Computed values

r2SCAN meta-GGA run on η2-AlCu (C2/m), (010) surface plane (remark: on (010), nearest to Al) finished: r2SCAN activation energy for N2 dissociation from the gas phase = 1.06 eV, r²SCAN co-adsorption energy of adjacent N2 fragments = -0.71 eV
DFT-LDA run on Nb5C2 (C2/c), (001) surface plane finished: surface energy per unit area = 2.78 J m-2
r²SCAN+rVV10 run on Hg4MnGa2Te8 (I-4m2) finished: E_form = -0.29 eV/atom
r2SCAN meta-GGA run on GaInY2Ge (Pmc21), (010) surface plane finished: surface energy per unit area = 1.16 J m-2
an optimally tuned hybrid (PBE-based, with a spin-orbit correction) run on InMg2AgSe4 (Cm) finished: min. direct gap minus E_g (optimally tuned hybrid DFT) = 0.00 eV
HSE06 with independent particles, at long wavelengths run on alpha-TeO2 (P41212), wavelength: 589 finished: n(0) (HSE06, IPA) = 2.14, HSE06 independent-particle birefringence in the long-wavelength limit = 0.098; vs experiment: refractive index = 2.41 (paratellurite, single crystal), size of the birefringence = 0.16 (paratellurite, single crystal, at 589 nm)
r²SCAN+rVV10 run on SmNa3Cl6 (R3), neutral vacancy on the samarium sublattice, Sm-rich regime finished: E_form = 12.49 eV
r2SCAN meta-GGA run on GaLi3F6 (R3) finished: density ρ = 3.54 g/cm3, formation energy with respect to competing phases = -17 meV/atom, cohesive energy E_c = 4.38 eV/atom